Computed values

Within r2SCAN, the point defect Zn$_\text{i}$ in cubic diamond (C) (q = +2) is found to have a direction-independent on-site spring constant k of zinc of 43.2 eV/Å².

The point defect Zn$_\text{Si}$ in β-Si$_3$N$_4$ (q = -2) was studied in PBEsol (remark: its small supercell probably lowers the symmetry), where its on-site force constant of Zn along the softest direction equals 13.2 eV/Å², its middle eigenvalue of the on-site force-constant matrix of Zn equals 15.2 eV/Å² and its Zn self-force constant along the stiffest principal axis equals 17.9 eV/Å².

Within PBEsol, the point defect Zn$_\text{Al}$ in B3 AlAs (q = -1) is found to have a direction-independent on-site spring constant k of zinc of 6.7 eV/Å².

Within HSE06, Zn on Ge's site in zinc-blende GeSi (F-43m) (ordered model, charge -2) is found to have a direction-independent on-site spring constant k of zinc of 9.4 eV/Å².

Within r2SCAN, the point defect Zn$_\text{Ga}$ in α-GaN (q = -1) is found to have an on-site force constant of Zn along the softest direction of 11.1 eV/Å², a middle eigenvalue of the on-site force-constant matrix of Zn of 11.4 eV/Å² and a Zn self-force constant along the stiffest principal axis of 11.4 eV/Å².

Within PBEsol, interstitial Zn in cubic BAs (F-43m) (charge +2) is found to have a direction-independent on-site spring constant k of zinc of 10.6 eV/Å².

The point defect Zn$_\text{i}$ in wurtzite AlN (q = +2) was studied in PBEsol, where its on-site force constant of Zn along the softest direction equals 9.0 eV/Å², its middle eigenvalue of the on-site force-constant matrix of Zn equals 9.3 eV/Å² and its Zn self-force constant along the stiffest principal axis equals 22.1 eV/Å².